First-principles data

At the r²SCAN level, Ag1 Al4 Ir1 Ni1 Pt1 (Amm2) shows a mean distance from Ag to its 12 nearest neighbours of 2.761 Å.
At the PBEsol level, TlAgSnFCl5 (Imm2) shows a mean distance from Ag to its 12 nearest neighbours of 3.491 Å.
At the r²SCAN level, Ag2 Al4 Cu3 (Imm2) shows a mean distance from Ag to its 12 nearest neighbours of 2.733 Å.
According to r²SCAN, Ag4 Au1 Sn1 (C2/m) has a mean distance from Ag to its 12 nearest neighbours of 2.958 Å and a mean distance from Au to its 12 nearest neighbours of 2.960 Å.
According to PBEsol, Al4Co4Ni4Cu3Ag (Immm) has a mean distance from Ag to its 12 nearest neighbours of 2.591 Å.
According to r²SCAN, Ag4 Au4 Sn1 (Imm2) has a mean distance from Ag to its 12 nearest neighbours of 2.942 Å.
According to r²SCAN, Ag5 Al9 Cu1 (C2) has a mean distance from Ag to its 12 nearest neighbours of 2.840 Å and a mean distance from Cu to its 12 nearest neighbours of 2.806 Å.